First-principles data

formula  symmetry  system  method  remark  result
cobalt silicide Co<sub>2</sub>Si  Fm-3m, no. 225  +2% biaxial (001) strain at constant perpendicular cell length  OFR2  -  density of states within about 0.2 eV of the Fermi level 1.419 states/eV per atom; mean Fermi velocity 2.984 10⁵ m/s; spin polarisation near the Fermi level -36.53 %; largest spin moment on one atom 0.240 μB; energy relative to the unstrained cell 11.84 meV/atom; mean in-plane stress, positive in tension 8.425 GPa
W2RuPt  Cmmm  -  PBEsol  -  density of states within about 0.2 eV of the Fermi level 0.569 states/eV per atom; mean Fermi velocity 5.428 10⁵ m/s; shear modulus (Hill average) 169.2 GPa; Young's modulus (Hill average) 433.7 GPa; Drude plasma energy (mean over directions) 6.589 eV; resistivity times mean free path, ρλ (mean over directions) 8.450 10⁻¹⁶ Ω m²
intermetallic TiTaRu<sub>4</sub>Al<sub>2</sub>  P4/mmm, no. 123  -  GAM  -  density of states within about 0.2 eV of the Fermi level 0.679 states/eV per atom
Al2ZrN2  R-3m  on the lattice of Sc2ZrN2  r2SCAN+D3(BJ)  -  density of states within about 0.2 eV of the Fermi level 0.194 states/eV per atom
intermetallic Ta<sub>3</sub>In  P4/mmm, no. 123  +2.4% biaxial strain parallel to (100)  HISS+SOC  -  density of states within about 0.2 eV of the Fermi level 0.492 states/eV per atom; mean Fermi velocity 3.977 10⁵ m/s; energy relative to the unstrained cell 16.38 meV/atom; mean in-plane stress, positive in tension 5.742 GPa
yttrium aluminum silicide YAlSi  P-6m2, no. 187  -  GAM  doubtful: it relaxed to a cell whose proportions differ from the given one's by over 8%  density of states within about 0.2 eV of the Fermi level 0.143 states/eV per atom; Drude plasma energy (mean over directions) 2.615 eV; Drude plasma energy (in the basal plane) 2.702 eV; Drude plasma energy (along c) 2.433 eV; resistivity times mean free path, ρλ (mean over directions) 48.08 10⁻¹⁶ Ω m²; resistivity times mean free path, ρλ (in the basal plane) 46.43 10⁻¹⁶ Ω m²
intermetallic MgCuZn  Pm, no. 6  -  r2SCAN  -  density of states within about 0.2 eV of the Fermi level 0.221 states/eV per atom
intermetallic TiW  Cmmm, no. 65  -  MS-PBEl  -  density of states within about 0.2 eV of the Fermi level 1.335 states/eV per atom; mean Fermi velocity 4.159 10⁵ m/s
Mn4GaAl  Cmmm  -  r2SCAN  -  density of states within about 0.2 eV of the Fermi level 0.993 states/eV per atom
fluorite-type PtSn<sub>2</sub>  -  +2.4% biaxial strain parallel to (110)  OFR2  -  density of states within about 0.2 eV of the Fermi level 0.360 states/eV per atom; mean Fermi velocity 8.381 10⁵ m/s; energy relative to the unstrained cell 11.03 meV/atom; mean in-plane stress, positive in tension 3.179 GPa
Gd<sub>2</sub>La<sub>2</sub>ON<sub>3</sub>  Pm, no. 6  -  HSE06  -  density of states within about 0.2 eV of the Fermi level 0.162 states/eV per atom; spin polarisation near the Fermi level 8.19 %; largest spin moment on one atom 7.004 μB
intermetallic TiMoCu  P4/nmm, no. 129  -  PBEsol  -  density of states within about 0.2 eV of the Fermi level 0.527 states/eV per atom; shear modulus (Hill average) 88.42 GPa; Young's modulus (Hill average) 229.4 GPa; elastic constant C11 310.7 GPa; elastic constant C12 144.7 GPa; elastic constant C13 119.0 GPa
NbV2Pd3  P4/mmm  -  HSE06  -  density of states within about 0.2 eV of the Fermi level 0.690 states/eV per atom
intermetallic TaCu  Pnma, no. 62  -  PBEsol  -  density of states within about 0.2 eV of the Fermi level 0.778 states/eV per atom; shear modulus (Hill average) 47.70 GPa; Young's modulus (Hill average) 132.6 GPa; Poisson's ratio (Hill average) 0.390; longitudinal speed of sound in a polycrystal 4.366 km/s; transverse speed of sound in a polycrystal 1.856 km/s
Mg2Sc2Ag3  R-3m  on the lattice of Mg2Sc2Pt3  LDA  -  density of states within about 0.2 eV of the Fermi level 0.568 states/eV per atom
niobium iridium silicide NbIrSi<sub>2</sub>  Pmc2<sub>1</sub>, no. 26  -  PBEsol  -  density of states within about 0.2 eV of the Fermi level 0.354 states/eV per atom; shear modulus (Hill average) 68.57 GPa; Young's modulus (Hill average) 185.4 GPa; Poisson's ratio (Hill average) 0.352; longitudinal speed of sound in a polycrystal 5.513 km/s; transverse speed of sound in a polycrystal 2.635 km/s
intermetallic ZrIrZnIn  F-43m, no. 216  +1% [110] uniaxial strain  PBEsol  -  density of states within about 0.2 eV of the Fermi level 0.213 states/eV per atom; mean Fermi velocity 2.653 10⁵ m/s; energy relative to the unstrained cell 0.132 meV/atom; uniaxial stress, positive in tension 0.371 GPa
iron palladium oxide Fe<sub>3</sub>PdO  Pm-3m, no. 221  in the unit cell of Fe<sub>3</sub>PdN  PBEsol  -  density of states within about 0.2 eV of the Fermi level 0.818 states/eV per atom; spin polarisation near the Fermi level -83.41 %; largest spin moment on one atom 2.391 μB
intermetallic SrHfCu<sub>4</sub>Al<sub>2</sub>  P-6m2, no. 187  in the unit cell of CaHfCu<sub>4</sub>Al<sub>2</sub>  rVV10  -  density of states within about 0.2 eV of the Fermi level 0.470 states/eV per atom
Ge<sub>3</sub>Si<sub>6</sub>C  R3m, no. 160  -  HSE06  -  density of states within about 0.2 eV of the Fermi level 0.026 states/eV per atom
Ta2VSi2Ge  Cmmm  -  vdW-DF-cx  -  density of states within about 0.2 eV of the Fermi level 0.529 states/eV per atom
tin carbide Sn<sub>7</sub>C  Pm, no. 6  shear strain of +5.4% between the [001] and [010] directions  LDA  -  density of states within about 0.2 eV of the Fermi level 0.259 states/eV per atom; energy relative to the unstrained cell 6.921 meV/atom; shear stress 1.431 GPa
HfTi3C2As2  P3m1  -  HSEsol+SOC  -  density of states within about 0.2 eV of the Fermi level 0.504 states/eV per atom
intermetallic Ir<sub>4</sub>CuAl<sub>3</sub>  P4/mmm, no. 123  -  LDA  -  density of states within about 0.2 eV of the Fermi level 0.364 states/eV per atom
palladium silver nitride PdAg<sub>3</sub>N  Pm-3m, no. 221  -  HSE12s+SOC  -  density of states within about 0.2 eV of the Fermi level 0.045 states/eV per atom
indium gallium titanium nitride In<sub>2</sub>Ga<sub>2</sub>TiN<sub>5</sub>  R3m, no. 160  -  TASK  -  density of states within about 0.2 eV of the Fermi level 0.072 states/eV per atom; spin polarisation near the Fermi level 65.76 %; largest spin moment on one atom 0.642 μB
ordered CdSe<sub>0.75</sub>Te<sub>0.25</sub>  R-3m, no. 166  -  PBEsol  -  density of states within about 0.2 eV of the Fermi level 0.226 states/eV per atom
Sb2S  P4/nmm  -  LDA  -  density of states within about 0.2 eV of the Fermi level 0.491 states/eV per atom
Pt<sub>6</sub>Ge<sub>2</sub>Si  P-62m, no. 189  -  optPBE-vdW  -  density of states within about 0.2 eV of the Fermi level 0.233 states/eV per atom
CoCu2Sn2  P-6m2  -  PBEsol  -  density of states within about 0.2 eV of the Fermi level 0.377 states/eV per atom; shear modulus (Hill average) 59.43 GPa; Young's modulus (Hill average) 154.5 GPa; elastic constant C11 211.6 GPa; elastic constant C12 112.1 GPa; elastic constant C13 60.59 GPa
intermetallic NiZn<sub>4</sub>Cu<sub>2</sub>  I4/mmm, no. 139  -  PBEsol  -  density of states within about 0.2 eV of the Fermi level 0.292 states/eV per atom
Sc3Zn2Ga  P-3m1  +0.8% biaxial strain in the (0001) plane  v2-sregTM  -  density of states within about 0.2 eV of the Fermi level 0.748 states/eV per atom